DFT results

We ran HISS+SOC on beta-rubidium silanide (010) (13.4 Å thick film) and found that its computed VBM–CBM gap is 3.35 eV.

When an isolated sheet of IrNiSe4 (C2/m, No. 12) (1L) is calculated with DFT (LDA), the work function Φ is 5.38 eV.

We ran r2SCAN+rVV10 on Ru substituting for Y in rock-salt YN (Fm-3m) (25% Ru) and found that its computed highest occupied to lowest unoccupied eigenvalue gap is 0.000 eV.

When Hf substituting for U in U3As4 (I-43d, No. 220) (on 1 of 12 sublattice sites) is calculated with hybrid DFT (HSE06) (remark: doubtful: the cells may be in different spin or electronic states, so their differences needn't come from the stated change), the DOS near EF (about ±0.4 eV) is 0.197 states/eV per atom, the spin polarisation in the vicinity of the Fermi level is 80.40 % and the largest atomic spin magnetic moment is 2.001 μ_B.